Computed values

We ran r²SCAN on LiRuGa2 [Fm-3m] and found that its energy width ΔE of the transparent range above the lowest plasmon resonance is 0.00 eV, its hyperbolic window width ΔE is 0.00 eV, its CIE 1976 a,b chroma is 2, its CIE L* is 82, its a* is 0.00 and its b* is 2.

We ran r²SCAN on Li2Sb [P-62m, No. 189] and found that its energy width ΔE of the transparent range above the lowest plasmon resonance is 0.00 eV, its hyperbolic window width ΔE is 1.77 eV, its CIE 1976 a,b chroma is 9, its CIE L* is 73, its a* is 0.00 and its b* is 9.